crystal & symmetry & functional & bulk modulus [GPa] \\
\hline
Sc4Zr2Al2SiC & I4/mmm & GAM & 102 \\
tetragonal Sc4Rh8Zn2CdGa & I4/mmm & PET-MAD-S 1.6 (machine-learned potential) & 156 \\
monoclinic Sn2Te & P21/m & rVV10 & 29 \\
hexagonal HfCu2Al & P63/mmc & PBEsol & 147 \\
wolframite-type ScTaO4 & P2/c & PBEsol & 184 \\
monoclinic nickel metasilicate & C2/c & PET-OMat-S (machine-learned potential) & 109 \\
CaIr2RhAl4 & R-3m & PET-OMat-S (machine-learned potential) & 92 \\
orthorhombic CoAsO4 & Imma & PET-OMat-S (machine-learned potential) & 108 \\
orthorhombic ScInN2 & Pmma & PBEsol & 194 \\
tetragonal ZrTaAg & P4/nmm & PET-OMat-S (machine-learned potential) & 120 \\
monoclinic LiAgSb2O4 & Pm & PBEsol & 33 \\
PtAg3 & I4/mmm & MACE-MPA-0 (machine-learned potential) & 111 \\